First-principles data

1. Ba5Rh14B10 [Fmmm], (117) surface: r2SCAN meta-GGA work function 2.49 eV
2. (110)-oriented Zr3In2N surface [P4_132]: r2SCAN meta-GGA work function 4.00 eV
3. (041)-oriented TiMoTc surface [Cmcm]: r2SCAN+rVV10 work function 3.86 eV
4. (10-10)-oriented HfTa2GeC2 surface [P6_3/mmc]: r2SCAN meta-GGA work function 3.72 eV
5. (110)-oriented Ti3Cu4 surface [I4/mmm]: r2SCAN meta-GGA work function 4.50 eV
6. (211)-oriented Zr2Al surface [I4/mcm]: r2SCAN meta-GGA work function 4.02 eV
7. La5Al2 [C2/c], (010) surface: r2SCAN meta-GGA work function 3.03 eV
8. (11-22)-oriented Ti3V2Si3 surface [P6_3/mcm]: r2SCAN meta-GGA work function 4.11 eV
9. (11-20)-oriented Bi2AsTe surface [R-3m]: r2SCAN+rVV10 work function 4.06 eV
10. (001)-oriented DyPdIn5 surface [P4/mmm]: r2SCAN meta-GGA work function 4.23 eV
11. (30-31)-oriented GdPt2Zn3 surface [P6/mmm]: r2SCAN meta-GGA work function 3.87 eV
12. (310)-oriented MgZr4N5 surface [I4/m]: r2SCAN meta-GGA work function 2.06 eV